DFT results

## Pt (Fm-3m, cubic), close-packed A-step edge (square microfacet) on the (111) face, unreconstructed, one layer high, from the vicinal (112) surface with terraces 6.4 Å wide
r2SCAN+rVV10 on rescaled PBEsol geometries results
remark: this method missed its lab check
step formation energy E_step per unit cell along the step: 386 meV
E_step per unit length: 138.9 meV/Å